Computed values

Calculations on hexagonal ordered BaAgSb₀.₅P₀.₅ (P-6m2) with r²SCAN+rVV10 shifted to the HSE06 gap yield a long-wavelength refractive index of 3.38, an ion-clamped dielectric constant of 11.4, a real part of the complex refractive index at 589 nm of 4.68, an optical anisotropy Δn in the long-wavelength limit of 0.625, a birefringence (λ = 589 nm) of 1.354 and a direct absorption onset at α = 1 μm⁻¹ of 1.10 eV.

With r²SCAN+rVV10 shifted to the HSE06 gap, we obtain for monoclinic Cl₇GaGe₃ (C2/m) a long-wavelength refractive index of 2.37, an ion-clamped dielectric constant of 5.60, a real part of the complex refractive index at 589 nm of 2.51, an optical anisotropy Δn in the long-wavelength limit of 0.169, a birefringence (λ = 589 nm) of 0.242 and a constringence of 12.

With r²SCAN+rVV10 shifted to the HSE06 gap, we obtain for triclinic C₂₈H₂₄CoN₄O₁₀ (P-1) a long-wavelength refractive index of 1.88, an ion-clamped dielectric constant of 3.53, a real part of the complex refractive index at 589 nm of 1.97, an optical anisotropy Δn in the long-wavelength limit of 0.665, a birefringence (λ = 589 nm) of 0.825 and a direct absorption onset at α = 1 μm⁻¹ of 2.86 eV.

With r²SCAN+U shifted to the HSE06 gap, we obtain for orthorhombic AsCaNiO₅ (P2₁2₁2₁) a long-wavelength refractive index of 2.08, an ion-clamped dielectric constant of 4.34, a real part of the complex refractive index at 589 nm of 2.32, an optical anisotropy Δn in the long-wavelength limit of 0.289, a birefringence (λ = 589 nm) of 0.512 and a direct absorption onset at α = 1 μm⁻¹ of 2.21 eV.

With r²SCAN shifted to the HSE06 gap, we obtain for hexagonal C₃FLa₂NaO₉ (P-6m2) a long-wavelength refractive index of 1.69, an ion-clamped dielectric constant of 2.85, a real part of the complex refractive index at 589 nm of 1.70, an optical anisotropy Δn in the long-wavelength limit of 0.155, a birefringence (λ = 589 nm) of 0.162 and a constringence of 64.

Calculations on monoclinic AgBr₅FeNa (C2/c) with r²SCAN+U+rVV10 shifted to the HSE06 gap yield a long-wavelength refractive index of 2.10, an ion-clamped dielectric constant of 4.39, a real part of the complex refractive index at 589 nm of 2.06, an optical anisotropy Δn in the long-wavelength limit of 0.124, a birefringence (λ = 589 nm) of 0.086 and a direct absorption onset at α = 1 μm⁻¹ of 1.61 eV.

With r²SCAN shifted to the HSE06 gap, we obtain for Bi2ZnO4 (C2/m) a long-wavelength refractive index of 2.27, an ion-clamped dielectric constant of 5.16, a real part of the complex refractive index at 589 nm of 2.36, an optical anisotropy Δn in the long-wavelength limit of 0.120, a birefringence (λ = 589 nm) of 0.129 and a constringence of 20.

With r²SCAN shifted to the HSE06 gap, we obtain for monoclinic GeKNpO₅ (C2/c) a long-wavelength refractive index of 1.86, an ion-clamped dielectric constant of 3.46, a real part of the complex refractive index at 589 nm of 1.90, an optical anisotropy Δn in the long-wavelength limit of 0.076, a birefringence (λ = 589 nm) of 0.082 and a constringence of 27.

With r²SCAN+U shifted to the HSE06 gap, we obtain for monoclinic LiMoO₄Pa (C2/m) a long-wavelength refractive index of 2.50, an ion-clamped dielectric constant of 6.24, a real part of the complex refractive index at 589 nm of 2.74, an optical anisotropy Δn in the long-wavelength limit of 0.476, a birefringence (λ = 589 nm) of 0.525 and a direct absorption onset at α = 1 μm⁻¹ of 1.81 eV.

With r²SCAN+U shifted to the HSE06 gap, we obtain for monoclinic NiO₆SeZn₂ (C2/c) a long-wavelength refractive index of 2.00, an ion-clamped dielectric constant of 4.00, a real part of the complex refractive index at 589 nm of 2.05, an optical anisotropy Δn in the long-wavelength limit of 0.042, a birefringence (λ = 589 nm) of 0.040 and a direct absorption onset at α = 1 μm⁻¹ of 3.40 eV.

With r²SCAN shifted to the HSE06 gap, we obtain for trigonal CeF₆Na₂ (P321) a long-wavelength refractive index of 1.61, an ion-clamped dielectric constant of 2.60, a real part of the complex refractive index at 589 nm of 1.65, an optical anisotropy Δn in the long-wavelength limit of 0.006, a birefringence (λ = 589 nm) of 0.008 and a constringence of 23.

With r²SCAN+rVV10 shifted to the HSE06 gap, we obtain for orthorhombic AgBaCl₅Rb₂ (Cmc2₁) a long-wavelength refractive index of 1.68, an ion-clamped dielectric constant of 2.84, a real part of the complex refractive index at 589 nm of 1.71, an optical anisotropy Δn in the long-wavelength limit of 0.020, a birefringence (λ = 589 nm) of 0.023 and a constringence of 41.